Simulation summary

Q: What does harmonic transition-state theory on RPBE//rev-vdW-DF2 give for the reaction Ir(C2H4)2(acac)* → Ir(CH3C(O)CC(CH3)O)(C2H4)2* + H* on Ir(211) precovered with 2.2 Si per nm² (1.82 nm² cell, acac: acetylacetonate) (remark: may be too fast, as any rise to the separated fragments isn't counted)?
A: The base-10 logarithm of the reactive sticking coefficient at 300 °C is -7.3.

Task: estimate the harmonic transition-state theory on rev-vdW-DF2 result for cleavage of SiH2I2* into SiH2I* and I* on CsCl-structured RuSi(110) with Ru/Si termination and 12.3 preadsorbed F per nm² (surface cell area 0.97 nm²) (remark: this method missed its lab check on clean surfaces' barriers; the layer has a lower arrangement that the search missed; the surface itself rearranges; counts from the reactant's rearranged layer; the top may be too high, as its layer is in a higher form than the reactant's; may include a further rebuilding of the surface; only an estimate, as no saddle converged; further bonds break past the saddle).
Answer: log10 of the unblocked reaction probability per gas-surface encounter at 300 °C (no blocking by the layer) -13.5

Task: estimate the harmonic transition-state theory on rev-vdW-DF2 result for HCOOH* dissociation to CHOH* + O* on PF3/Mo(110) with 3.6 PF3 species/nm² (surface cell area 1.12 nm²) (remark: this method missed its lab check on clean surfaces' barriers; any barrier to entering the layer is left out).
Answer: log10 of the unblocked reaction probability per gas-surface encounter at 300 °C (no blocking by the layer) 0.0

Task: estimate the harmonic transition-state theory on optB88-vdW//rev-vdW-DF2 result for SiH3N(CH3)2* → SiH2N(CH3)2* + H* on the Ni-terminated (100) surface of δ-Ni2Si (b < a < c setting) with 5.7 CO/nm² preadsorbed (surface cell area 1.05 nm²) (remark: the same calculation in rev-vdW-DF2 missed its lab check on clean surfaces' barriers; the layer rearranges into a higher form than its reference, and a lower one may exist; may be too fast, as any rise to the separated fragments isn't counted).
Answer: log10 of the unblocked reaction probability per gas-surface encounter at 300 °C (no blocking by the layer) 0.0